The band of the symmetric B-H stretch of BH2 bonded to Si (one mode per cell) at the reacting site after the step BH3(g) → BH2* + H* (at the two atoms of one dimer (bare Si and bare Si)) on pristine Si(001)(2×1) (2.4 nm² cell) was studied in r2SCAN+rVV10 (remark: not checked against measurements; this method's intensities are noisy on Si and Ge, and weak ones by twofold or more; the product may have lower forms), where its IR intensity per cell with the field normal to the surface equals 29 km/mol.